crystal	space group	functional	G-modulus [GPa]	elastic modulus [GPa]	Poisson ratio	crystallographic density D_x [g/cc]	bulk modulus (K) [GPa]	universal elastic anisotropy (A_U)	measured
orthorhombic Ca4Ti3O10	#61	DFT-r2SCAN	87.6	223	0.28	3.88	165	0.08	-
Nb2OF8	P2/c	r²SCAN+rVV10	7.1	18.6	0.30	3.77	13.7	2.6	-
orthorhombic Mo3NiB3	#63	DFT-r2SCAN	202	500	0.24	8.78	319	0.10	-
Na4BeAlSi4O12Cl	I-4	DFT-r2SCAN	36.2	90.8	0.25	2.36	61.7	0.21	density 2.4 g/cm³ (tugtupite), bulk modulus 62 GPa (tugtupite)
monoclinic Ca2In2Ga	#12	DFT-r2SCAN	27.7	68.5	0.24	4.70	43.4	0.38	-
Ba2RhAuN	P4/mmm	r²SCAN+rVV10	31.1	81.1	0.30	7.99	64.1	2.4	-
tetragonal La3Ag4P4O2	#139	DFT-r2SCAN	38.4	99.7	0.30	6.69	81.1	0.28	-
tetragonal Sc3Pt2In	#123	DFT-r2SCAN	40.1	107	0.33	9.14	105	0.95	-